Simulation summary

Within PBEsol, AgAlSiS4 [I-4] ((001) biaxial strain, ε = +1%) is found to have a volume of 21.5 Å³ per atom.

Nb2NiAl3 [P6_3/mmc] was studied in PBEsol, where its bulk modulus equals 168 GPa.

Within r²SCAN, Zn6S3Se2Te [P-4m2] (remark: doubtful) is found to have a hole mass (harmonic mean over directions) of 0.488 m_e.

TiVC2 [R-3m] was studied in HSE06 (remark: without LO-TO splitting), where its highest zone-center phonon frequency equals 775 cm⁻¹.

CaGa2B2O7 [R32] was studied in PBEsol (remark: without LO-TO splitting), where its highest zone-center phonon frequency equals 1255 cm⁻¹.

Within HSE06, Zr3N2 [R-3m] is found to have a density of states within about 0.2 eV of the Fermi level of 0.292 states/eV per atom.

Sc2ZnAl3 [R-3m] was studied in PBEsol, where its resistivity at 300 K equals 21.1 μΩ cm.

Within r²SCAN, alpha-V2O5 [Pmmn] (strained +1.5% in shear between [010] and [100]) is found to have a lowest optical phonon at the zone centre (negative if imaginary) of 66.35 cm⁻¹, a mean electronic relative permittivity of 5.010 and a long-wavelength refractive index (mean over directions) of 2.238. Measurements on unstrained V2O5 (Pmmn) find an electronic permittivity of 4 and a refractive index of 2.42.

Within PBEsol, Ba2Mg2SeS3 [Pmm2] (uniaxially strained by +1% along [001]) is found to have a calculated band gap of 1.96 eV.

Within PET-MAD-S 1.6 (machine-learned potential), Cd2HgZnSe3S [Pmm2] ((001) biaxial strain, ε = +2.4%) is found to have a volume of 26.8 Å³ per atom.

Co2Fe3 [C2/m] ((001) biaxial strain, ε = -1.2%) was studied in MEAM (force field), where its lowest optical phonon at the zone centre (negative if imaginary) equals 102.9 cm⁻¹.

CaTlSbBr2Cl4 [C2] was studied in HSE06+BSE, where its binding energy of the lowest direct exciton equals 0.702 eV, its energy of the lowest bright exciton equals 3.155 eV and its refractive index at 589 nm with excitons equals 2.339.